DFT results

Formula & System & Theory & Remark & Result \\
\hline
amorphous SiO2 with 4.1 OH/nm² & tetrakis(dimethylamido)hafnium adsorbed on a full inhibitor layer of dichlorodimethylsilane (bound by SiMe2Cl2 + H* → SiC2H6Cl* + HCl; 2.8 per nm²), less one molecule per cell,, 1.45 nm² cell, gas at 10 Pa & transition-state theory on rev-vdW-DF2//r2SCAN+rVV10 & not checked against measurements; one patch of a glass that a learned potential made; the slab has a lower form; with estimated vibrations & log10 of the equilibrium fractional coverage by the intact molecule, ignoring reactions (250 °C) -9.3 \\
amorphous Si3N4, surface groups: 4.3 NH2/nm² + 4.3 NH/nm² & MoCl5 adsorbed on a full inhibitor layer of CF3C2H4SH (bound by CF3C2H4SH + NH2* → C3H4SF3* + NH3; 3.4 per nm²), 1.16 nm² cell, gas at 10 Pa & transition-state theory on rev-vdW-DF2//r2SCAN+rVV10 & not checked against measurements; one patch of a glass that a learned potential made; the slab has a lower form; with estimated vibrations & log10 of the equilibrium fractional coverage by the intact molecule, ignoring reactions (400 °C) -9.7 \\
bare W(110) & MoF6 adsorbed on a full inhibitor layer of pyridine (bound by pyridine → C5H4N* + ½ H2; 4.7 per nm²), 1.48 nm² cell, gas at 10 Pa & transition-state theory on optB88-vdW//r2SCAN+rVV10 & not checked against measurements; each molecule is taken to wait as the bound ion; the adsorbed precursor is ionized, so this holds only at about one per cell; with estimated vibrations & log10 of the equilibrium fractional coverage by the intact molecule, ignoring reactions (400 °C) 0.0 \\
clean (0001) surface of ruthenium & (ethylcyclopentadienyl)(pyrrolyl)ruthenium adsorbed on a full inhibitor layer of butanethiol (bound by BuSH → C4H9S* + ½ H2; 5.7 per nm²), less one molecule per cell,, 1.57 nm² cell, gas at 10 Pa & transition-state theory on r2SCAN+rVV10 & not checked against measurements; with estimated vibrations & log10 of the equilibrium fractional coverage by the intact molecule, ignoring reactions (250 °C) -8.7 \\